Simulation summary

Calculations on Ta substituting for Hf in ferroelectric orthorhombic HfO2 (spin magnetic moments of 1 and 2 μB in charge states 0 and -1, respectively) with r2SCAN meta-GGA (remark: this method missed its lab check) yield a transition level above valence band (0/-1) of 4.31 eV and a transition level below conduction band (0/-1) of 0.63 eV. Calculations on an adsorption layer of NO on the (021) facet of TiSi2 (C49 phase, silicon termination, cell edges a < c < b) (periodic surface cell of 1.36 square nanometres) with r2SCAN+rVV10//rev-vdW-DF2 (remark: not checked against measurements; the surface itself rearranges; at best metastable in rev-vdW-DF2) yield a mean adsorption energy per adsorbate (negative if bound) (0.7 per nm²) of -2.70 eV, a mean adsorption energy per adsorbate (negative if bound) (7.4 per nm²) of -2.40 eV and a mean adsorption energy per adsorbate (negative if bound) (8.8 per nm²) of -2.30 eV. With r2SCAN+rVV10, we obtain for a single Rh adatom on Rh(111) with a quarter monolayer of Cl (remark: this method missed its lab check on metal adatoms; the slab's magnetism may be an artefact; the added element's arrangement is assumed) an adsorption energy from the free atom (negative if bound) of -4.370 eV. Calculations on an O atom (bonded to 2 In and 2 Ga; 2.80 Å from the defect) at interstitial H (charge -1; as H on metal; nearest metals Ga at 1.6 Å, Ga at 2.0 Å, Ga at 2.8 Å, In at 3.2 Å and In at 3.2 Å) in indium gallium oxide (amorphous, 1 In per 1 Ga) with LAK on r2SCAN geometries (remark: such values missed their lab check; a learned potential made the glass; usually not the lowest form at this charge) yield a quadrupole coupling C_Q of ¹⁷O of 3.04 MHz. Calculations on an isolated pair of neutral Li and Mn atoms (lowest electronic state found, relative to the separate atoms) with scalar-relativistic CCSD(T) (remark: not checked against measurements) yield an interaction energy (0.7 Å apart) of 66.66 eV, an interaction energy (0.8 Å apart) of 40.84 eV, an interaction energy (0.9 Å apart) of 25.42 eV, an interaction energy (1 Å apart) of 16.47 eV, an interaction energy (1.1 Å apart) of 11.37 eV and an interaction energy (1.2 Å apart) of 8.453 eV. Calculations on the gas-phase reaction ZnMe(SiMe3) → ZnMe + SiMe3 with a collision-limit estimate on ωB97M-V//PBE0-D3(BJ) (remark: not checked against measurements) yield a log10 of an upper bound on the high-pressure rate constant in s⁻¹ (200 °C) of -13.5, a log10 of an upper bound on the high-pressure rate constant in s⁻¹ (300 °C) of -8.0 and a log10 of an upper bound on the high-pressure rate constant in s⁻¹ (400 °C) of -4.1. With r2SCAN+rVV10, we obtain for a single ruthenium adatom on the (111) surface of copper with quarter-monolayer nitrogen coverage (remark: the added element's arrangement is assumed) a distance to the nearest N atom (at the easiest hop's saddle) of 1.72 Å, a height above the clean surface's outermost atom (at the easiest hop's saddle) of 0.85 Å, a Bader charge (at the easiest hop's saddle) of 0.47 e and a magnitude of its Hirshfeld spin moment (at the easiest hop's saddle) of 1.15 μB. Calculations on vacancy-mediated Si diffusion on the Al sublattice in Al (Fm-3m) (path: the lowest for long-range travel) with RPBE (remark: a rival form or path lies close; the same calculation in PBEsol missed its lab check) yield a lowest principal value of the saddle's elastic dipole less the ground state's orientation average (positive if it expands the crystal) of 0.1 eV, a middle principal value of the saddle's elastic dipole less the ground state's orientation average (positive if it expands the crystal) of 0.8 eV and a highest principal value of the saddle's elastic dipole less the ground state's orientation average (positive if it expands the crystal) of 3.8 eV.